Computed values

compound  space group  system  method  remark  step-induced dipole moment μ per edge repeat (μ > 0 lowers the work function) [D]
RuAl (ruthenium aluminide)  Pm-3m  step along [011] on the Al-ended (100) surface, unreconstructed, one layer high, from the vicinal (6 -1 1) surface with terraces 12.6 Å wide, second lowest-energy edge termination in PBEsol at midway chemical potentials, whose least coordinated atom is Al with 4 neighbours, with 1 more Al atom per period than the crystal and its terraces would have  LDA on rescaled PBEsol geometries  such dipoles came out smaller than the few measured ones  -0.623